Computed values

rigid-ion Morse (force field) gives SnGeSi₆O₁₆ [C2/m] a compression modulus of 286 GPa.
GGA-PBEsol predicts that Cd₂SSe [P4̄m2] has a compression modulus of 57 GPa.
PET-OMat-S+D3(BJ) (machine-learned potential) gives Ga₂TeSe [P3m1] a compression modulus of 29 GPa.
PET-OMat-S (machine-learned potential) gives In₃Ga₃Al₂As₈ [Pm] a compression modulus of 56 GPa.
GGA-PBEsol predicts that Ta2VC3 [Immm] has a compression modulus of 331 GPa.
MACE-MPA-0 (machine-learned potential) predicts that MgZnSn2O6 [R3] has a compression modulus of 146 GPa.
GFN1-xTB (tight binding) predicts that CSi₅ [C2/m] has a compression modulus of 113 GPa.
GGA-PBEsol predicts that InGaS₃ [R3c] has a compression modulus of 87 GPa.
SevenNet-l3i5 (machine-learned potential) gives Gd₄Lu₃ScO₁₂ [P1̄] a compression modulus of 150 GPa.
PET-OMAD-S (machine-learned potential) gives SnSi4Ge2C3 [Imm2] a compression modulus of 124 GPa.
PET-OMAD-S (machine-learned potential) gives Al2GaAs3 [Cmc21] a compression modulus of 69 GPa.
PET-OMat-S (machine-learned potential) predicts that Ag2Ni3Sn2 [C2/m] has a compression modulus of 86 GPa.
PET-MAD-S 1.6 (machine-learned potential) predicts that Zr₄Ti₂NbMoSi₈ [Cm] has a compression modulus of 151 GPa.
MACE-MPA-0 (machine-learned potential) gives TiNb₃C₄ [Pm3̄m] a compression modulus of 312 GPa.
PET-MAD-S 1.6 (machine-learned potential) predicts that zinc silicon nitride [R3m] has a compression modulus of 186 GPa.
SevenNet-l3i5 (machine-learned potential) gives HfTiH₂ [Pm] a compression modulus of 136 GPa.